tetragonal manganese hydride (Mn8H5) [P-4m2] by r2SCAN → ΔHf -0.04 eV/atom
orthorhombic strontium titanium oxide (Sr2Ti3O8) [Cmm2] by HSEsol → ΔHf -3.33 eV/atom
Cd2MnS3 [Cm] by r2SCAN → ΔHf -0.90 eV/atom
Sr3Pd2Sn7 [Cmmm] by r2SCAN → ΔHf -0.60 eV/atom
LaCdO [P4/nmm] by r2SCAN → ΔHf -2.18 eV/atom
Cu2InAlSe4 [I-4] by r2SCAN+rVV10 → ΔHf -0.63 eV/atom
tilasite (CaMg(AsO4)F) by r2SCAN → ΔHf -2.73 eV/atom
tetragonal potassium niobium oxide (KNb7O9) [P4/mmm] by r2SCAN → ΔHf -2.40 eV/atom